{"compound": "RhTeCl", "space_group": "Pmmn", "method": "r2SCAN+D4", "atomic volume [Å³ per atom]": 23.4}